PBEsol predicts that tetragonal Zr2LaKO6 (space group P4/mmm) has a density of 5.446 g cm⁻³, a nearest-neighbor distance averaged over all atoms of 2.217 Å, a lattice constant a of 4.093 Å, a c lattice constant of 8.306 Å and a mean bond length between the Zr site and its 6 nearest neighbours of 2.072 Å.

PBEsol predicts that orthorhombic ordered Sc0.75In0.25N (space group Cmmm) has a density of 5.515 g cm⁻³ and a nearest-neighbor distance averaged over all atoms of 2.229 Å.

PBE predicts that monoclinic ZrLu4O4Se4 (space group C2/m) has a density of 7.973 g cm⁻³, a nearest-neighbor distance averaged over all atoms of 2.346 Å, a lattice constant a of 15.37 Å, a lattice parameter b of 3.671 Å, a c lattice constant of 9.707 Å and a β (conventional cell) of 117.0 degrees.

PBEsol gives cubic SnPtAg2 (space group F-43m) a density of 12.74 g cm⁻³, a nearest-neighbor distance averaged over all atoms of 2.820 Å, a lattice constant a of 6.511 Å and a mean bond length between the Pt site and its 8 nearest neighbours of 2.820 Å.